DFT results

Calculations on BaPdO3 [P63mc] with DD-r²SCANH yield a calculated band gap of 3.7 eV.
With r²SCAN+D3(BJ)-ATM, we obtain for SrLaAg2Ga2 [P-3m1, no. 164] (+1.2% uniaxial strain along [11-20]) a calculated band gap of 0.0 eV.
With DFT-PBEsol, we obtain for ordered K0.25Rb0.75AgSe [I4mm, no. 107] (+3.6% shear strain between [001] and [110]) a calculated band gap of 0.4 eV.
Calculations on ordered CuZn2Ge0.5Si0.5 [P-6m2, no. 187] (on the lattice of Rh2Zn4GeSi) with DFT-PBEsol yield a calculated band gap of 0.0 eV.
With GW (G₀W₀@PBEsol), we obtain for Cu3PS4 (copper(I) tetrathiophosphate) [I-42m, no. 121] a calculated band gap of 1.7 eV.
Calculations on BiIn3S2Te4 [R3m] (on the lattice of BiSc3S2Te4) with rVV10 yield a calculated band gap of 0.0 eV.
With DFT (LDA), we obtain for B3 zinc monoxide a calculated band gap of 0.7 eV. Measurements on it find a band gap of 3.27 eV (zinc blende).
With hybrid DFT (HSE06), we obtain for chalcopyrite zinc germanium diarsenide [I-42d, no. 122] (+3.6% biaxial strain in the (110) plane) a calculated band gap of 0.5 eV. When unstrained ZnGeAs2 (I-42d) is measured, the band gap is 1.15 eV.